Formula & Space group & Theory & Result \\
\hline
orthorhombic SnCd$_{2}$O$_{4}$ & - & DFT-HSE06 & calculated direct gap E$_{g}$^dir 2.09 eV; bandgap calculated with spin–orbit coupling (SOC) 2.05 eV \\
CuKSe$_{4}$ & P2$_{1}$2$_{1}$2$_{1}$, #19 & DFT-HSE06 & calculated direct gap E$_{g}$^dir 1.69 eV; bandgap calculated with spin–orbit coupling (SOC) 1.68 eV \\
InNa$_{3}$Cl$_{6}$ & P-31c, #163 & DFT-HSE06 & calculated direct gap E$_{g}$^dir 5.40 eV \\
MgBi$_{2}$Te$_{4}$ & R-3m, #166 & DFT-HSE06 & calculated direct gap E$_{g}$^dir 1.19 eV; bandgap calculated with spin–orbit coupling (SOC) 0.13 eV \\